Simulation summary

compound	space group	theory	cell volume per atom [Å^3/atom]
tetragonal BeNH	P4/nmm, #129	r²SCAN+rVV10	7